D019 Fe3Ga, substitutional Cr on the Fe site (Cr(Fe)), 1-in-18 replacement | r²SCAN (remark: doubtful) | ΔE_sub 0.56 eV
Co5Pt2 (space group C2/m), (001) slab, thickness t = 17.1 Å | HSEsol | work function φ 4.52 eV
Ru5CoAl6 (space group Cmmm) | r²SCAN | V/N 13.0 A^3/atom
YRhH6 (space group R-3m), substitutional Hf on the Y site (Hf(Y)), 1-in-8 replacement | r2SCAN+D3(BJ) | ΔE_sub 3.12 eV
Cd6SSe3Te2 (space group Pm), neutral Se-on-Te antisite (site 1 of 2), 24-atom cell, from the pure elements | MACE-MPA-0+D3(BJ) (machine-learned potential) | E_f -0.51 eV
Ta3VW2 (space group P4/mmm) | SOGGA | density of states N(E) averaged over approximately EF ± 0.2 eV 1.043 states/eV per atom
Ca5Zn2Al (space group Fmmm) | LDA | density of states N(E) averaged over approximately EF ± 0.4 eV 0.867 states/eV per atom
TlAsSe3 (space group P21) | HISS | computed minimum vertical band gap 1.859 eV | hole conductivity effective mass (directional harmonic mean) 0.600 mₑ
SnGe7Se3Te5 (space group Pm) | HISS | computed largest gap near EF 0.493 eV | computed highest occupied to lowest unoccupied eigenvalue gap 0.493 eV
YRh4Si2 (space group P42/mnm), substitutional Al on the Si site (Al(Si)), 1-in-8 replacement | LDA (remark: doubtful: it includes the strain energy of another functional's geometry) | ΔE_sub 0.79 eV
In3Te2, film, in (11-20) orientation,, thickness ≈ 9 Å, Sc substituted for the outermost In | HSE06 | computed minimum vertical band gap 0.913 eV
HfZrTiNi4AsP3 (space group Pm) | BEEF-vdW (remark: doubtful: the average over energy may be far from the value at the Fermi level itself, and can even change the other way) | density of states N(E) averaged over approximately EF ± 0.4 eV 0.385 states/eV per atom
VRh2Ga (space group I4/mmm), substitutional Fe on the Rh site (Fe(Rh)), 1-in-16 replacement | MACE-MPA-0 (machine-learned potential) | ΔE_sub 0.93 eV
La6SbAs5 (space group C2/m) | vdW-DF2 (remark: doubtful: it includes the strain energy of another functional's geometry) | formation enthalpy -1.47 eV atom⁻¹
Mg2Pd (space group I4/mcm), (100) slab, thickness t = 6.3 Å | r2SCAN+SOC (remark: doubtful: it includes the strain energy of another functional's geometry) | E_surf 1.28 J/m^2
SrS3 (space group P-421m) | LDA | effective mass of electrons 0.51 mₑ